First-principles data

We ran r²SCAN + spin-orbit coupling + Boltzmann transport with a constant mean free path on Sb4 Zr5 (No. 193) (r2SCAN-relaxed structure) (remark: the same calculation in r2SCAN missed its lab check; the mean Hall coefficient's sign depends on the scattering that is assumed; so anisotropic that a polycrystal's value can lie far from the mean) and found that its ordinary weak-field Hall coefficient at 295 K (negative if electron-like) (field along a) is -6.22 ×10⁻¹⁰ m³/C, its ordinary weak-field Hall coefficient at 295 K (negative if electron-like) (field along c) is 15.6 ×10⁻¹⁰ m³/C and its ordinary weak-field Hall coefficient at 295 K (negative if electron-like) (averaged over directions) is 1.05 ×10⁻¹⁰ m³/C.
When gaseous HfF4(NH3) (name: amminetetrafluorohafnium) is calculated with ωB97M-V//ωB97X-D3(BJ) (remark: not checked against measurements; the ion is at best metastable; a dipole-bound anion wouldn't show in this basis), the adiabatic electron affinity (the anion is in loosely held pieces) is -0.39 eV.
We ran HSE06 on nitrogen atom replacing tellurium in a free-standing GaTe monolayer (remark: such sites, shapes and spins missed their lab check) and found that its net spin moment (charge +1) is 0.0 μB, its distance from the N atom to its nearest neighbour, Ga (charge +1) is 1.91 Å, its Bader charge of the N atom (charge +1) is -1.46 e, its net spin moment (charge 0) is 1 μB, its distance from the N atom to its nearest neighbour, Ga (charge 0) is 1.93 Å and its Bader charge of the N atom (charge 0) is -1.42 e.
We ran transition-state theory on optB88-vdW//r²SCAN+rVV10 on the reaction SiMe3(NMe2) → C5H14NSi* + H* (by C-H scission, on the surface's metal atoms; SiMe3(NMe2) = (dimethylamino)trimethylsilane) on O-precovered Mo(110) (θ = 0.5 ML, threefold hollows, 2×1 structure) (in-plane cell area 1.12 nm², pressure of the gas 10 Pa) (remark: r2SCAN+rVV10 missed its lab check on sticking probabilities; assumes that the H is carried off) and found that its log10 of the net rate per site in s⁻¹, ignoring competing reactions (150 °C) is 4.4, its log10 of the net rate per site in s⁻¹, ignoring competing reactions (250 °C) is 4.2, its log10 of the net rate per site in s⁻¹, ignoring competing reactions (350 °C) is 3.8 and its log10 of the net rate per site in s⁻¹, ignoring competing reactions (450 °C) is 3.4.
We ran HSE06 on the H_i–Mg_Al center in corundum (aluminum(III) oxide) (charge -1, spin 1/2, about C3 symmetry, nucleus: Al with 6 O at 1.86 to 1.98 Å, 2.77 Å from the atom with the most spin, mean of 3 alike) (remark: this charge is never the stable one) and found that its quadrupole coupling eQVzz/h of ²⁷Al is -3.86 MHz, its field-gradient asymmetry η is 0.36 and its net spin on the atom (in its Voronoi cell) is -0.001 electrons.
We ran HSE06 on F_C in 4H-carborundum (No. 186) (C k-site, spin moment 0 μB at q = +3, 1 μB at q = +2, not the ground-state structure at q = +3 but a metastable one) (remark: one charge is never the lowest (negative U)) and found that its mass-weighted displacement ΔQ between the charge states (+3/+2) is 2.52 amu^½ Å and its largest displacement of an atom between the charge states (+3/+2) is 0.47 Å.
We ran r²SCAN+rVV10 on a C atom (in C5H2F6O2; bonded to O and 2 C, and to C of the surface) of reacted hexafluoroacetylacetone (enol) (turned into C6H5F6O2 (with CH3 from the slab, on Si)) on (101) face of alpha-cristobalite SiO2 with 2.4 O-bound trimethylsilyl groups and 2.4 OH groups per square nanometre (coverage 0.61 × 10¹⁴ cm⁻²) (remark: one of several forms of this termination; other products may be lower) and found that its bond length C-O is 1.43 Å, its shortest bond length C-C is 1.51 Å, its longest bond length C-C is 1.54 Å, its bond length C-C (to the surface) is 1.52 Å and its height above the adsorbate-free surface's top heavy atom is -0.6 Å.
We ran HSE06 + transition-state theory with a kT/h prefactor on regular network O atom close to the interface in model 2 of amorphous SiO2 on amorphous InGaZnO4 (4.2 Å into the amorphous InGaZnO4 from interface 1, total charge +1, reaction: O-H → H on another O, sought towards the channel's middle) (remark: one path at one site in one model; an end point may not be fully relaxed; more than one step, with one saddle converged; not checked against measurements) and found that its log10 of the zero-point-corrected forward rate per second (at 125 °C) is 10.0, its log10 of the zero-point-corrected forward rate per second (at 400 °C) is 11.4, its log10 of the zero-point-corrected reverse rate per second (at 125 °C) is 0.3 and its log10 of the zero-point-corrected reverse rate per second (at 400 °C) is 5.7.